First-principles data

Ca2CuSi (Amm2)
functional: r2SCAN meta-GGA
net magnetic moment: 0.03 μB/atom

Cu2Al3 (No. 164)
functional: r2SCAN meta-GGA
shear modulus: 65 GPa
Young's modulus: 165 GPa

H|Si3|Br at −2.6% strain with 5×10¹² electrons per cm²
functional: LDA (rigid bands)
Stark shift of the gap: -54 meV

calcium antimonide (No. 62)
functional: HSE06 hybrid DFT
computed band gap: 1.32 eV

CrIr(1 0 0) (No. 51), ISPIN = 1
functional: DFT (PBE)
surface energy: 2.51 J/m2

L12 NiPt3
functional: DFT (PBE)
net magnetic moment: 0.00 μB/atom

cesium hexafluorozirconate (No. 164)
functional: r2SCAN meta-GGA
density: 4.43 g/cm³
energy above competing phases: -36 meV/atom
cohesive energy: 5.06 eV/atom

Y6MoO12 (No. 148)
functional: HSE06 hybrid DFT
computed least direct gap: 3.72 eV